DFT results

SrSiH6 in R-3m, #166 (temperature: 600, doping: 21) was studied in r2SCAN, where its n-type PF_max (best axis, 600 K, τ = 10 fs) equals 9.0 μW/(cm K²), its conductivity effective mass m*c at 600 K for a hole concentration of 10²¹ cm⁻³ equals 1.52 m₀, its complexity factor Nv*K* for p-type doping of 10²¹ carriers/cm³ at 600 K equals 8.3 and its maximum p-type power factor along the best axis at 600 K (τ = 10 fs) equals 143.2 μW/(cm K²).